First-principles data

compound & system & method & remark & BE(Co 2p3/2) relative to the Fermi edge with single-line experimental calibration [eV] \\
\hline
pristine cobalt (0001) substrate & surface Co atom (bonded to 9 Co, and to C of the adsorbate; 0.1 Å above the adsorbate-free surface's top heavy atom; one of 3 alike) beside intact adsorbed CO, surface coverage 1.19 nm⁻² & RPBE ΔSCF on r2SCAN+rVV10 geometries & its calibration, in a metal, may not carry over; about the mean of a spin-split line & 778.18 \\
adsorbate-free (111) surface of CoSi$_2$ with Si/Co/Si as its top three atomic layers & surface Co atom (bonded to 7 Si, and to Mo of the adsorbate; 0.8 Å below the adsorbate-free surface's top heavy atom) beside intact adsorbed MoOCl4, surface coverage 0.91 nm⁻² & PBEsol ΔSCF on r2SCAN+rVV10 geometries & its lab check passed, but had no case like this; partly dissociated, with a bond stretched by over 18%; its calibration, in a metal, may not carry over; at best metastable, as a reacted form is lower & 778.50 \\